Simulation summary

underdense amorphous InGaZnO4 of density 5.24 g/cm³, O atom (bonded to 2 In and 2 Zn; 3.72 Å from the defect) at interstitial H (charge -1; as a hydroxyl; nearest metals Ga at 2.5 Å, Zn at 2.5 Å, In at 2.7 Å, Zn at 3.0 Å and In at 3.1 Å) by LAK on r2SCAN geometries (remark: such values missed their lab check; a learned potential made the glass; it may ionize in a larger cell; metals trap two of the electrons, and in HSE06 such forms are almost never as stable as charge +1; includes a lasting rearrangement of the glass) => NQCC C_Q for ¹⁷O -1.67 MHz